First-principles data

tetragonal LaPtGe3 in I4mm | r²SCAN+SOC | atomic volume: 20.3 Å3/atom